First-principles data

Compound; Space group; Case; Functional; Remark; Energy relative to the Pm-3m structure [meV/atom]
RbCdBr₃; #194; -; r²SCAN; -; -18.81
cubic perovskite PbSnO₃; -; starting symmetry: Pmmm; GGA-PBEsol; -; -0.01
LaAlO₃; #140; -; GGA-PBEsol; -; -5.19
SnZrO₃; #99; -; r²SCANh; doubtful: it includes the strain energy of another functional's geometry; -134.0
SrNbO₃; #74; -; SevenNet-l3i5 (machine-learned potential); -; -4.27
CuHg₃; #225; -; GGA-PBE; doubtful: it includes the strain energy of another functional's geometry; 26.63
orthorhombic SrSnO₃; #62; -; r²SCAN; -; -34.59
PbZrO₃; #99; -; LDA; -; -29.02
bcc Sb; -; -; revPBE; doubtful: it includes the strain energy of another functional's geometry; 179.7
tetragonal PbTiO3; P4mm; -; HSE; doubtful: it includes the strain energy of another functional's geometry; -45.41
Na₃SI; #160; -; r²SCAN+D3(BJ); -; -0.22
SrZrO₃; #74; -; MACE-MPA-0 (machine-learned potential); -; -50.09